- amorphous SiO₂ with a methylated surface, used as a model of SiOCH, having 2.8 Si-CH₃ and 1.4 OH per square nanometer, reaction O-H* + Ir(MeCp)(chd) → O-Ir(MeCp)(chd·H)* (Ir(MeCp)(chd) = (1,3-cyclohexadiene)(methylcyclopentadienyl)iridium) at a full inhibitor layer of (dimethylamino)trimethylsilane (bound by SiMe3(NMe2) + H* → SiC3H9* + C2H7N; 0.7 per nm²), 1.45 nm² cell, gas at 10 Pa: transition-state theory on HSE06-D3(BJ)//r²SCAN+rVV10 (remark: not checked against measurements; one patch of a glass that a learned potential made; the slab may have a lower form; with estimated vibrations) log10 k_fwd (k_fwd in s⁻¹, adsorbed reactant) at 250 °C -8.6
- amorphous HfO₂ surface bearing 6.7 OH groups per nm², reaction Hf(NMe2)4 → HfC8H24N4(H)* (in which the surface's O-H bond parts, with what it took from the surface in brackets; Hf(NMe2)4 = tetrakis(dimethylamido)hafnium) at a full inhibitor layer of butyltrihydroxysilane (bound by Si(nBu)(OH)3 + OH* → SiC4H11O3* + H2O; 4.2 per nm²), less one molecule per cell,, 1.19 nm² cell, gas at 10 Pa: transition-state theory on HSE06-D3(BJ)//r²SCAN+rVV10 (remark: not checked against measurements; from a constrained structure, not a true saddle; one patch of a glass that a learned potential made; the reference layer relaxed to a lower form; with estimated vibrations) log10 k_fwd (k_fwd in s⁻¹, adsorbed reactant) at 250 °C 6.8
- pristine W(110), reaction [C5H7O2]* + MoOCl4 → Cl* + [C5H7O2]MoOCl3* at a full inhibitor layer of acetylacetone (enol) (bound by Hacac → C5H7O2* + ½ H2; 2.7 per nm²), 1.48 nm² cell, gas at 10 Pa: transition-state theory on optB88-vdW//r²SCAN+rVV10 (remark: not checked against measurements; each molecule is taken to wait as the bound ion; from a constrained structure, not a true saddle; other bonds change too; the adsorbed precursor is ionized, so this holds only at about one per cell; the top may be a constrained point on the way into the layer; with estimated vibrations) log10 k_fwd (k_fwd in s⁻¹, adsorbed reactant) at 400 °C 4.8
- pristine Cu(111), reaction Ru(EtCp)2 → Ru(EtCp)* + EtCp* (Ru(EtCp)2 = bis(ethylcyclopentadienyl)ruthenium) at a full inhibitor layer of butanoic acid (bound by nPrCOOH → C4H7O2* + ½ H2; 6.1 per nm²), less one molecule per cell,, 1.48 nm² cell, gas at 10 Pa: transition-state theory on rev-vdW-DF2//r²SCAN+rVV10 (remark: not checked against measurements; a surface atom is drawn up, over an unknown barrier; from a constrained structure, not a true saddle; the inhibitors move aside, over an unknown barrier; with estimated vibrations) log10 k_fwd (k_fwd in s⁻¹, adsorbed reactant) at 250 °C -29.6